First-principles data

* K₂NaCuF₆ elpasolite: optB88-vdW calculated largest energy gap near the Fermi level 5.109 eV, calculated HOMO-LUMO energy gap ΔEHL 0.843 eV
* Ta₈CuAuGa₂ (space group P422, No. 89): GGA-PBEsol volume per atom 16.7 A^3/atom
* Ni₁₀InSn₅ (space group Immm, No. 71): GGA-PBEsol (remark: doubtful: the cell and its end members may not have kept one structure) alloy formation enthalpy from the Cmmm parent compounds Ni₅In₃ and Ni₅Sn₃ -2.689 meV per atom
* ordered Ge₀.₄Si₀.₆C (space group Imm2, No. 44): HSE electronic density of states near the Fermi level (within about 0.4 eV) 0.085 states/eV per atom
* ordered Si₀.₅Ge₀.₂₅Sn₀.₂₅ (space group Ama2, No. 40), (100) face, H-passivated thin film, t = 8.0 Å: GGA-PBEsol CBM depth below vacuum 3.66 eV
* SrCaAu₂Zn₂ (space group P3̄m1, No. 164), (112̄0) face, t_film = 6.8 Å: HSE12s (remark: doubtful: it includes the strain energy of another functional's geometry) surface energy γ 0.83 J m⁻²
* Cd₅ZnS₄Te₂ (space group P3m1, No. 156), Br at the Te position (site 2 of 2), site fraction 1/8: optB88-vdW (remark: doubtful: it includes the strain energy of another functional's geometry) substitution energy E_sub -0.50 eV
* germanium telluride, As at the Te position (2-fold site) in a sheet, site fraction 1/16: LDA work function Φ 4.69 eV